At the r²SCAN level, a (11-20)-oriented CSScY surface (space group R3m, #160) (8.9 Å thin film) shows an ionization potential of 3.34 eV. According to MACE-MPA-0 (machine-learned potential), Cd5HgTe6 (space group C2) has a lowest ω_opt(Γ) (< 0 if imaginary) of 28.08 cm^-1. According to optB88-vdW, Ge substituting for Sn in Ni2SnAs (space group Pmmn) (1 in 8) has a DOS within ~0.4 eV of EF of 0.527 states/eV per atom. At the PBEsol level, a (0 1 0)-oriented BiCa2O6Sc surface (space group P21/c, #14) (8.6 Å thin film) shows a surface energy σ of 1.25 J/m^2. According to r²SCAN, Mg(Mn) in CrMnRh6 (space group P4/mmm, #123) (on 1 of 4 sublattice sites) has a DOS within ~0.4 eV of EF of 1.065 states/eV per atom, a spin polarisation in the vicinity of the Fermi level of 26.10 %, a cell spin magnetic moment of 15.31 μB and a largest single-site spin moment (m_max) of 3.821 μB. At the r²SCAN level, a (1 0 0)-oriented CaGa3Zn surface (space group I4mm, #107) (4.1 Å thin film) shows a surface energy σ of 0.91 J/m^2. At the PBEsol level, CO5Ti4 (space group C2/m, #12) shows a DOS within ~0.2 eV of EF of 0.399 states/eV per atom, an isotropic shear modulus μ (Hill approximation) of 87.77 GPa, a polycrystalline Young's modulus (Hill) of 219.8 GPa, a Poisson's ratio from the Hill-averaged bulk and shear moduli of 0.252, a polycrystalline longitudinal elastic wave velocity vl of 7.754 km s⁻¹ and a polycrystalline shear wave velocity of 4.463 km s⁻¹. At the mBEEF level, Nb(Ta) in 2H-Se2Ta (on 1 of 8 sublattice sites) (remark: doubtful: it includes the strain energy of another functional's geometry) shows a substitution energy E_sub of -0.31 eV. At the PBEsol level, MnMoRu2Ta2 (space group I4mm, #107) shows a ΔHf of -0.12 eV atom⁻¹. At the PET-OMat-S (machine-learned potential) level, Al(Ga) in BaGa4Pd3 (space group P4/mmm, #123) (on 1 of 16 sublattice sites) shows a substitution energy E_sub of -0.18 eV. At the HSEsol level, a (1 0 0)-oriented NbSbZr surface (space group Pnma, #62) (14.7 Å thin film) shows a computed bandgap energy of 0.00 eV. According to PBEsol+U, a (0 1 0)-oriented O3SnTi surface (space group P21/m, #11) (7.5 Å thin film) has an electron affinity of 3.03 eV. At the PBEsol level, a (0001)-oriented S2Sc3 surface (space group R-3c, #167) (5.8 Å thin film) shows a surface energy σ of 1.33 J/m^2. According to PBEsol, neutral Mg(i) in Al3CuGe2Mg3 (space group P31m, #157) (supercell of 27 atoms) has a DOS within ~0.4 eV of EF of 0.278 states/eV per atom. At the PBEsol level, C2NZr6 (space group P42/mnm, #136) shows a lowest ω_opt(Γ) (< 0 if imaginary) of 59.11 cm^-1. At the optPBE-vdW level, Sc(Cd) in CdGeP2 chalcopyrite (on 1 of 8 sublattice sites) shows a substitution energy E_sub of -0.98 eV. According to PBEsol, La(Y) in PtSnY (space group P31m, #157) (on 1 of 9 sublattice sites) has a DOS within ~0.4 eV of EF of 0.344 states/eV per atom. According to PBEsol, BeCdSnSiP4 (space group I-4) has a polycrystalline shear wave velocity of 3.276 km s⁻¹ and a Debye temperature from elastic constants of 397.1 K. At the rVV10 level, a freestanding sheet of AlB2N3 (space group P63/mcm, #193) (3 ML) shows a computed bandgap energy of 3.18 eV. According to BEEF-vdW, Ba6Ni2SiO7 (space group P1) (far pair) has a cell spin magnetic moment of 5.999 μB and a largest single-site spin moment (m_max) of 1.273 μB. At the optB88-vdW level, Ir4Sn7Zn (space group Amm2, #38) (intermediate pair) shows a DOS within ~0.4 eV of EF of 0.519 states/eV per atom. At the r2SCAN+D4 level, Zn substituting for Na (site 2 of 2) in KNa2BiBr6 (space group R3) (1 in 6) shows a substitution energy E_sub of 3.56 eV. At the r²SCAN level, TiNi2Si2 (space group I4/mmm) shows an a-axis length of 3.589 angstrom and a lattice parameter c of 9.880 angstrom. At the HISS level, a (1 0 0)-oriented AcOPZn surface (space group P4/nmm, #129) (18.3 Å thin film) shows an ionization potential of 4.21 eV.